First-principles data

crystal	space group	case	method	remark	relative enthalpy ΔH vs. the R32 polymorph [meV per atom]
NaZn2BO3F2	C2	under 5 GPa pressure	DFT (r2SCAN)	doubtful	-83.26